DFT-PBE predicts that an isolated sheet of WSeTe has a calculated E_g (direct) of 1.349 eV. HSE06@PBE gives BaPbHfZrO6 (Pmmm, No. 47) (+1% uniaxial strain along [010]) a calculated E_g (direct) of 4.824 eV. HSEsol gives wurtzite BeTe a calculated E_g (direct) of 3.446 eV. In the lab, BeTe (zinc blende, F-43m) shows a smallest direct gap of 4.1 eV (300 K, optical reflection). GW (G₀W₀@PBE) predicts that zinc-blende AlAs has a calculated E_g (direct) of 2.465 eV. When it is measured, the smallest direct gap is 3.13 eV (Γ point).